rVV10 gives TaMo2ReSe8 (space group Pmm2) a density of states within about 0.4 eV of the Fermi level of 0.470 states/eV per atom, a spin polarisation near the Fermi level of 2.34 % and a largest spin moment on one atom of 0.139 μB.